First-principles data

formula & case & theory & remark & result \\
\hline
amorphous InGaZnO_x (In/Ga/Zn molar ratio 3/2/1) & O atom (bonded to 2 Ga and 1 Zn; to 1 In, 2 Ga and 1 Zn without the defect; 2.57 Å from the defect) at interstitial H (charge -1; as a hydroxyl; nearest metals Zn at 2.4 Å, Ga at 2.4 Å, Ga at 2.5 Å, Ga at 2.7 Å and In at 2.9 Å) & LAK on r2SCAN geometries & such values missed their lab check; a learned potential made the glass; metals trap two of the electrons, and in HSE06 such forms are almost never as stable as charge +1; includes a lasting rearrangement of the glass & ¹⁷O C_Q 3.97 MHz \\
amorphous In-Ga oxide (In:Ga = 2:1) & O atom (bonded to 3 In and 1 Ga at 1.89 to 2.48 Å), defect-free, quenched sample 6 & HSE06 on r2SCAN geometries & such values missed their lab check; a learned potential made the glass & ¹⁷O C_Q -3.45 MHz \\
gallium zinc oxide (amorphous, 5 Ga per 1 Zn) & O atom (bonded to 3 Ga; 2.21 Å from the defect) at an O vacancy (charge +2; the missing O was bonded to 4 Ga; nearest metals Ga at 2.0 Å, Ga at 2.1 Å, Ga at 2.3 Å, Ga at 2.4 Å and Ga at 3.6 Å) & LAK on r2SCAN geometries & such values missed their lab check; a learned potential made the glass & ¹⁷O C_Q 6.15 MHz \\
amorphous InGaZnO_x (In/Ga/Zn molar ratio 3/1/1) & O atom (bonded to 2 In, 1 Ga and 1 Zn; to 2 In and 1 Ga without the defect; 3.87 Å from the defect) at interstitial H (charge +1; as a hydroxyl; nearest metals Zn at 2.3 Å, In at 2.6 Å, In at 2.6 Å, In at 2.6 Å and In at 3.0 Å) & HSE06 on r2SCAN geometries & such values missed their lab check; a learned potential made the glass; the structure isn't a minimum in HSE06; includes a lasting rearrangement of the glass & ¹⁷O C_Q -3.05 MHz \\
amorphous In-Ga-Zn oxide (In:Ga:Zn = 1:4:1) & O atom (bonded to 1 In and 2 Ga; 3.78 Å from the defect) at an O vacancy (charge +2; the missing O was bonded to 3 Ga; nearest metals Ga at 2.4 Å, Ga at 2.8 Å, Ga at 2.9 Å, Ga at 3.2 Å and Ga at 3.3 Å) & HSE06 on r2SCAN geometries & such values missed their lab check; a learned potential made the glass; includes a lasting rearrangement of the glass & ¹⁷O C_Q 4.46 MHz \\
amorphous Ga2O3 & O atom (bonded to 3 Ga; 2.75 Å from the defect) at an O vacancy holding two H (charge +2; as one H on metal and a hydroxyl; the missing O was bonded to 3 Ga; nearest metals Ga at 1.7 Å, Ga at 2.1 Å, Ga at 2.9 Å, Ga at 3.3 Å and Ga at 3.4 Å) & r2SCAN & such values missed their lab check; a learned potential made the glass & ¹⁷O C_Q 6.24 MHz; ηQ 0.49 \\
amorphous InGaZnO_x (In/Ga/Zn molar ratio 2/1/3) & O atom (bonded to 1 In, 1 Ga and 1 Zn; 3.76 Å from the defect) at interstitial H (charge +1; as a hydroxyl; nearest metals Zn at 2.4 Å, In at 2.7 Å, In at 2.7 Å, Zn at 2.9 Å and Zn at 3.0 Å) & r2SCAN & such values missed their lab check; a learned potential made the glass & ¹⁷O C_Q 5.15 MHz; ηQ 0.21 \\
amorphous In-Ga-Zn oxide (In:Ga:Zn = 2:3:1) & O atom (bonded to 3 In; 2.80 Å from the defect) at interstitial H (charge -1; as a hydroxyl; nearest metals Zn at 2.3 Å, Zn at 2.4 Å, In at 2.6 Å, Ga at 2.6 Å and Ga at 2.7 Å) & HSE06 on r2SCAN geometries & such values missed their lab check; a learned potential made the glass; metals trap two of the electrons, and in HSE06 such forms are almost never as stable as charge +1; includes a lasting rearrangement of the glass & ¹⁷O C_Q 5.11 MHz \\
gallium zinc oxide (amorphous, 1 Ga per 1 Zn) & O atom (bonded to 2 Ga and 1 Zn; 3.19 Å from the defect) at interstitial H (charge +1; as a hydroxyl; nearest metals Zn at 2.4 Å, Ga at 2.4 Å, Zn at 2.4 Å, Ga at 2.6 Å and Zn at 3.0 Å) & HSE06 on r2SCAN geometries & such values missed their lab check; a learned potential made the glass & ¹⁷O C_Q 4.97 MHz \\
amorphous InGaZnO_x (In/Ga/Zn molar ratio 1/3/6) & O atom (bonded to 1 In, 1 Ga and 2 Zn; 3.33 Å from the defect) at an O vacancy (charge 0; the missing O was bonded to 1 Ga and 3 Zn; nearest metals Ga at 1.4 Å, Zn at 1.7 Å, Zn at 1.8 Å, Zn at 2.5 Å and Zn at 3.5 Å) & HSE06 on r2SCAN geometries & such values missed their lab check; a learned potential made the glass & ¹⁷O C_Q -2.73 MHz \\
indium zinc oxide (amorphous, 5 In per 1 Zn) & O atom (bonded to 4 In; 2.84 Å from the defect) at an O vacancy (charge +2; the missing O was bonded to 4 In; nearest metals In at 1.8 Å, In at 2.4 Å, In at 2.9 Å, In at 3.0 Å and Zn at 3.2 Å) & r2SCAN & such values missed their lab check; a learned potential made the glass & ¹⁷O C_Q -2.49 MHz; ηQ 0.66 \\
amorphous InGaZnO4 & O atom (bonded to 1 In, 1 Ga and 1 Zn; 2.23 Å from the defect) at an O vacancy with one H 4.0 Å away (charge -1; as H on metal; the missing O was bonded to 1 In, 1 Ga and 1 Zn; the metals nearest to the vacant site are Ga at 1.4 Å, In at 1.7 Å, Zn at 2.2 Å, Zn at 3.3 Å and In at 3.5 Å) & r2SCAN & such values missed their lab check; a learned potential made the glass; metals trap two of the electrons, and in HSE06 such forms are almost never as stable as charge +1 & ¹⁷O C_Q 5.56 MHz; ηQ 0.72 \\
amorphous In-Ga oxide (In:Ga = 1:1) & O atom (neighbours Ga at 1.92 Å (which has 4 O), In at 2.15 Å (5 O), In at 2.25 Å (6 O), In at 2.34 Å (6 O); 3.96 Å from the defect) at an O vacancy (charge +2; the missing O was bonded to 1 In and 2 Ga; nearest metals Ga at 2.1 Å, In at 2.3 Å, Ga at 2.4 Å, Ga at 3.0 Å and In at 3.5 Å) & HSE06 on r2SCAN geometries & such values missed their lab check; a learned potential made the glass & ¹⁷O C_Q 4.00 MHz; ηQ 0.33 \\
indium gallium oxide (amorphous, 1 In per 5 Ga) & O atom (bonded to 1 In and 2 Ga at 1.83 to 2.11 Å), defect-free, quenched sample 5 & HSE06 on r2SCAN geometries & such values missed their lab check; a learned potential made the glass & ¹⁷O C_Q 5.14 MHz \\
amorphous In-Zn oxide (In:Zn = 1:2) & O atom (bonded to 1 In and 3 Zn at 1.90 to 2.24 Å), defect-free, quenched sample 7 & HSE06 on r2SCAN geometries & such values missed their lab check; a learned potential made the glass & ¹⁷O C_Q 3.68 MHz \\
indium gallium oxide (amorphous, 1 In per 2 Ga) & O atom (neighbours Ga at 1.88 Å (which has 5 O), Ga at 2.08 Å (5 O), In at 2.17 Å (5 O), In at 2.34 Å (5 O); 1.56 Å from the defect) at an O vacancy (charge +2; the missing O was bonded to 2 In and 1 Ga; nearest metals Ga at 2.0 Å, In at 2.1 Å, In at 2.5 Å, In at 3.0 Å and In at 3.2 Å) & r2SCAN & such values missed their lab check; a learned potential made the glass & ¹⁷O C_Q 1.65 MHz; ηQ 0.10 \\
amorphous In-Ga oxide (In:Ga = 3:1) & O atom (bonded to 3 In and 1 Ga; 2.68 Å from the defect) at an O vacancy holding one H (charge +1; as H on metal; the missing O was bonded to 3 In and 1 Ga; nearest metals Ga at 2.0 Å, In at 2.1 Å, In at 2.2 Å, In at 2.4 Å and In at 3.6 Å) & r2SCAN & such values missed their lab check; a learned potential made the glass & ¹⁷O C_Q -2.02 MHz; ηQ 0.69 \\
gallium zinc oxide (amorphous, 2 Ga per 1 Zn) & O atom (bonded to 1 Ga and 2 Zn; 2.30 Å from the defect) at an O vacancy (charge +2; the missing O was bonded to 2 Ga and 2 Zn; nearest metals Ga at 2.2 Å, Zn at 2.4 Å, Ga at 2.4 Å, Zn at 2.7 Å and Zn at 2.8 Å) & HSE06 on r2SCAN geometries & such values missed their lab check; a learned potential made the glass & ¹⁷O C_Q 5.57 MHz \\
gallium zinc oxide (amorphous, 1 Ga per 2 Zn) & O atom (bonded to 1 Ga and 3 Zn at 1.81 to 2.10 Å), defect-free, quenched sample 3 & r2SCAN & such values missed their lab check; a learned potential made the glass & ¹⁷O C_Q 3.33 MHz; ηQ 0.86 \\
gallium zinc oxide (amorphous, 1 Ga per 5 Zn) & O atom (neighbours Zn at 1.77 Å (which has 2 O), Zn at 1.91 Å (4 O), Zn at 1.92 Å (4 O); 3.07 Å from the defect) at an O vacancy (charge +2; the missing O was bonded to 1 Ga and 2 Zn; nearest metals Ga at 1.8 Å, Zn at 2.1 Å, Zn at 2.5 Å, Zn at 3.2 Å and Zn at 3.6 Å) & LAK on r2SCAN geometries & such values missed their lab check; a learned potential made the glass; the sign means little, as η is near 1 & ¹⁷O C_Q -3.45 MHz; ηQ 0.95 \\
amorphous-phase In₂O₃ & O atom (bonded to 4 In; 2.80 Å from the defect) at interstitial H (charge -1; as H on metal; nearest metals In at 2.0 Å, In at 2.1 Å, In at 2.4 Å, In at 2.8 Å and In at 3.3 Å) & r2SCAN & such values missed their lab check; a learned potential made the glass; usually not the lowest form at this charge & ¹⁷O C_Q -2.85 MHz; ηQ 0.87 \\
amorphous InGaZnO_x (In/Ga/Zn molar ratio 5/1/6) & O atom (bonded to 3 In and 1 Zn; 3.25 Å from the defect) at an O vacancy with one H 2.7 Å away (charge -1; as H on metal; the missing O was bonded to 2 In and 2 Zn; the metals nearest to the vacant site are In at 1.7 Å, Zn at 1.9 Å, In at 2.0 Å, Zn at 2.7 Å and Ga at 3.6 Å) & LAK on r2SCAN geometries & such values missed their lab check; a learned potential made the glass; it may ionize in a larger cell; metals trap two of the electrons, and in HSE06 such forms are almost never as stable as charge +1 & ¹⁷O C_Q -1.50 MHz \\